First-principles data

[SevenNet-0 (machine-learned potential)] VPtNi (Imm2) (remark: without LO-TO splitting): ω_max(Γ) = 217 cm^-1
[GGA-PBEsol] hcp hafnium (#194): cell parameter a = 3.156 angstrom, unit-cell edge length c = 4.991 angstrom, density ρ = 13.77 g/cm^3, mean nearest-neighbour (NN) spacing = 3.090 angstrom, mean Hf–neighbor distance (12 nearest neighbors) = 3.123 angstrom; vs measured: a = 3.19 Å (hexagonal), density = 13.36 g/cm³ (293 K)
[HSE06@PBE] magnesium silicon nitride (#156), (11-20) surface, 6.2 Å thick film: valence band maximum below the vacuum level = 5.91 eV
[GGA-PBEsol] Ti4NbAl2C3 (#160), vanadium atom occupying a titanium lattice site (site 3 of 4), V doping level: 25%: cell parameter a = 3.026 angstrom, unit-cell edge length c = 47.87 angstrom, average distance from the dopant site to its 3 nearest neighbors = 2.038 angstrom, atomic volume change ΔΩ/Ω_0 = -3.093 %